Simulation summary

crystal & symmetry & functional & ΔH$_{f}$ [eV per atom] \\
\hline
CsLi$_{2}$TeCl & I4mm & r2SCAN meta-GGA & -1.58 \\